Calculated properties

Crystal & Space group & Case & Method & Remark & Result \\
\hline
tantalum monoarsenide & I41md & unsupported 1.17-nm-thick nanosheet with (001) faces, made, asymmetric slab of 8 atomic layers, ordered F adlayer (8.4 atoms/nm²) on the Ta-terminated top surface, 300 K, transport along the lower-conductivity in-plane <100> direction & PBEsol on rescaled r2SCAN geometries & not checked against measurements & ballistic conductance per width (Fermi level shifted by -0.2 eV) 4.94 G₀/nm; ballistic conductance per width (Fermi level shifted by -0.1 eV) 3.95 G₀/nm; ballistic conductance per width (Fermi level shifted by +0.1 eV) 4.07 G₀/nm; ballistic conductance per width (Fermi level shifted by +0.2 eV) 5.44 G₀/nm \\
zincblende zinc monosulfide & F-43m & F_i center, μ_i = μ_i(pure element) for every species & rev-vdW-DF2 with HSE06 band edges & a lower state may be missing; not checked against measurements & formation energy with Fermi level in mid gap -1.77 eV; most stable charge with Fermi level in mid gap -1 e \\
fluorinated monoclinic ZrO2(-111), with 18.0 F per nm² & - & reaction Zr(acac)2* + F* + Hacac(g) → Zr(acac)3* + HF(g) at a top Zr atom (originally bonded to 6 F; already out on the surface, 6.4 Å from its lattice site), in a rebuilt form of the surface, 1.33 nm² cell & RPBE//r2SCAN+rVV10 & not checked against measurements; crowded by its periodic images; the surface has many rebuilt forms, and lower ones may exist; the surface is metastable, as it has a lower form & reaction energy of the ligand's uptake 1.02 eV \\
the aqueous cleavage of the Si-C bond of Si(OH)3-C2H5 (a cluster model of a low-k film, as made or after a plasma) by HF2⁻ & - & 3 further explicit waters, etchant at 1 mol/L, associative path & B3LYP-D4/C-PCM & this method missed its lab check & Gibbs energy rise at 25 °C (between the two points that set ωB97M-V's barrier) 185.4 kJ/mol \\
amorphous In-Ga-O with In:Ga = 1:2 & - & In atom (bonded to 5 O at 2.02 to 2.22 Å), pristine structure from quench run 3 & HSE06 on r2SCAN geometries & such values missed their lab check, which had only other elements; a learned potential made the glass & quadrupole coupling C_Q of ¹¹⁵In 354 MHz \\
3C-gallium monophosphide & - & N_P-Si_Ga complex, charge 0, spin 1/2, about Cs symmetry, nucleus: Ga with 1 N at 2.14 Å and 3 P at 2.39 to 2.40 Å, 3.32 Å from the atom with the most spin, mean of 2 alike & DD-PBE0 on HSE06 geometries & probably depends on the cell's size; the isotropic part lacks core polarization & isotropic ⁶⁹Ga hyperfine coupling a 502 MHz; axial ⁶⁹Ga hyperfine coupling b (A∥ = a + 2b) 9.74 MHz \\
exposed (100) plane of delta-phase ZnCl2 & - & reaction Zn(py)2* + 2 Cl* → Zn vacancy + ZnCl2(py)2(g) (py = pyridine) at a top Zn atom (originally bonded to 4 Cl), cell area 1.82 nm² & HSE06-D3(BJ)//r2SCAN+rVV10 & not checked against measurements & desorption energy of the etch product 2.23 eV \\
nitrogen on the oxygen site near the interface of SiO2 on polar-face Al0.25Ga0.75N & - & depth 2.1 Å in a-SiO2 from interface 2 (N-face Al0.25Ga0.75N (000-1) against SiO2), site coordinated by 1 Ga and 1 Si & HSE & one site in one model; this method missed its lab check & transition level above valence band of amorphous SiO2 (+1/0) 2.50 eV; transition level below conduction band of amorphous SiO2 (+1/0) 4.97 eV; transition level above valence band of Al0.25Ga0.75N (0/-1) 2.20 eV; transition level below conduction band of Al0.25Ga0.75N (0/-1) 1.52 eV; transition level above valence band of amorphous SiO2 (0/-1) 3.05 eV; transition level below conduction band of amorphous SiO2 (0/-1) 4.42 eV \\
amorphous In-Zn-O with In:Zn = 1:2 & - & O atom (bonded to 1 In and 3 Zn at 1.95 to 2.18 Å), pristine structure from quench run 6 & HSE06 on r2SCAN geometries & such values missed their lab check; a learned potential made the glass & quadrupole coupling C_Q of ¹⁷O -1.45 MHz \\
defect-free fcc Ir & - & pulled normal to (331) at 0 K with the lateral lattice held and no shear, in its smallest cell, which allows no slip & r²SCAN & not checked against measurements & ideal tensile strength (the highest normal stress) 47.3 GPa \\
bare (110)-oriented molybdenum surface & - & ordered monolayer of the carboxylic acid C12H22O2 (R-COOH → RCOO* + ½ H2, R = undec-10-enyl), 4.77 molecules/nm², 1 per cell & BEEF-vdW on rev-vdW-DF2 geometries & this kind of calculation missed its lab check; such changes were mostly too negative; a carboxylate has bent over, and binds through its carbon too & change in work function on coating -0.35 eV \\
amorphous In-Zn-O with In:Zn = 5:1 & - & O atom (bonded to 3 In; 3.21 Å from the defect) at an O vacancy (charge 0; the missing O was bonded to 3 In and 1 Zn; nearest metals In at 2.0 Å, In at 2.2 Å, In at 2.5 Å, Zn at 3.3 Å and In at 3.5 Å) & LAK on r2SCAN geometries & such values missed their lab check; a learned potential made the glass; it may ionize in a larger cell & quadrupole coupling C_Q of ¹⁷O 4.89 MHz \\